Calculated properties

With B3LYP-D4/C-PCM, we obtain for the third transition state in the aqueous cleavage of the Si-As bond of SiF3-AsH2 (a cluster model of arsenic-doped silicon) by F⁻ (3 further explicit waters, etchant at 1 mol/L, associative path; at this point: Si-As breaks and 2 H transfers) a distance between the central Si and the leaving As of 3.572 angstrom and a magnitude of the unstable-mode frequency of 53 cm-1.